ZrMoGe in Pnma / TM (remark: doubtful: it includes the strain energy of another functional's geometry) / E_form -0.72 eV per atom
CoPt3(100) surface in I4/mmm, 3.8 Å film / HSE06 (remark: doubtful: it includes the strain energy of another functional's geometry) / specific surface energy 1.88 J/m²
Mg2CrRh5B2 in P4/mbm / r²SCAN (remark: not the ground state) / cell length a 9.388 Å / c-axis lattice parameter 2.901 Å
ScHfZr2N in P2/m, W-on-Zr substitution, 1 in 12 / HSE06 / density of states within about 0.4 eV of the Fermi energy 0.682 states/eV per atom
In2SeS in P3m1, Br-on-Se substitution (site 2 of 3), 1 in 9 / PET-OMat-S (machine-learned potential) (remark: doubtful: it includes the strain energy of another functional's geometry) / substitution energy E_sub 0.21 eV
V5S4 in I4/m, C-on-S substitution, 1 in 12 / mBEEF / density of states within about 0.4 eV of the Fermi energy 0.590 states/eV per atom
CsRbCdHgSb2 in P3m1, neutral Rb-site vacancy, 24-atom cell / B1WC / calculated occupied-unoccupied gap 0.000 eV
BaSrUCoO6 in F-43m / PBEsol / E_form -2.64 eV per atom
Zr2Pt3S5Se5 in P3m1, neutral Se-site vacancy (site 5 of 5), 45-atom cell, from the pure elements / SOGGA (remark: doubtful: it includes the strain energy of another functional's geometry) / formation enthalpy 2.78 eV
chalcopyrite copper indium disulfide, Ag-on-In substitution, 1 in 8 / SOGGA11 (remark: doubtful: it includes the strain energy of another functional's geometry) / substitution energy E_sub 1.48 eV
Au8Ag3Ga2 in Cmmm, neutral native Au interstitial, 26-atom cell / r²SCAN / density of states within about 0.4 eV of the Fermi energy 0.293 states/eV per atom
In3Ga3P2As4 in P1 / r²SCAN / cell length a 4.106 Å / lattice constant b 7.140 Å / c-axis lattice parameter 10.90 Å